Substitutional Sb adjacent to the H interstitial in diamond cubic silicon (charge state 0) was studied in r2SCAN (remark: such values missed their lab check; one k-point can split like atoms by about 0.3 eV; the frozen core may make Si's shifts 10 to 20% too large), where its Si 2p XPS binding energy shift from the pristine host (initial-state approximation, one atom 0.7 Å away from the defect center) equals -0.17 eV, its Si 2p XPS binding energy shift from the pristine host (initial-state approximation, one atom 2.4 Å away from the defect center) equals -0.16 eV, its Si 2p binding-energy shift from the defect-free crystal in the initial-state approximation (average of 2 atoms 2.5 Å from the defect center) equals -0.16 eV, its Si 2p binding-energy shift from the defect-free crystal in the initial-state approximation (average of 3 atoms 3.9 Å from the defect center) equals -0.09 eV, its Si 2p binding-energy shift from the defect-free crystal in the initial-state approximation (average of 3 atoms 4.0 Å from the defect center) equals 0.21 eV and its Si 2p binding-energy shift from the defect-free crystal in the initial-state approximation (average of 3 atoms 4.5 Å from the defect center) equals -0.04 eV.

Within r2SCAN, a N atom occupying an O lattice site adjacent to the Li interstitial in low quartz (silica) (charge state 0) (remark: such values missed their lab check; the frozen core may make Si's shifts 10 to 20% too large) is found to have a Si 2p XPS binding energy shift from the pristine host (initial-state approximation, one atom 1.9 Å away from the defect center) of -0.89 eV, a Si 2p XPS binding energy shift from the pristine host (initial-state approximation, one atom 2.1 Å away from the defect center) of -1.10 eV, an initial-state Si 2p ΔBE referenced to the defect-free host (1 atom, distance to defect center 3.4 Å, algebraic minimum over 2 nonequivalent sites at that distance) of 0.05 eV, an initial-state Si 2p core-level shift (CLS, binding-energy scale) from pristine bulk for one atom in the shell 3.4 Å from the defect center, higher in value of the shell's 2 site classes of 0.50 eV and a Si 2p XPS binding energy shift from the pristine host (initial-state approximation, one atom 3.6 Å away from the defect center) of 0.31 eV.

P on C's site next to interstitial F in 4H-SiC (P63mc) (4H polytype, charge 0, on the C site with 4 Si at 1.88 to 1.90 Å) was studied in r2SCAN (remark: such values missed their lab check; the frozen core may make Si's shifts 10 to 20% too large), where its Si 2p XPS binding energy shift from the pristine host (initial-state approximation, one atom 1.8 Å away from the defect center) equals 0.12 eV, its Si 2p binding-energy shift from the defect-free crystal in the initial-state approximation (average of 2 atoms 2.2 Å from the defect center) equals 0.06 eV, its Si 2p binding-energy shift from the defect-free crystal in the initial-state approximation (average of 2 atoms 2.7 Å from the defect center) equals 0.21 eV, its Si 2p XPS binding energy shift from the pristine host (initial-state approximation, one atom 3.0 Å away from the defect center) equals 0.10 eV, its Si 2p XPS binding energy shift from the pristine host (initial-state approximation, one atom 3.2 Å away from the defect center) equals -0.07 eV and its Si 2p XPS binding energy shift from the pristine host (initial-state approximation, one atom 4.3 Å away from the defect center) equals -0.26 eV.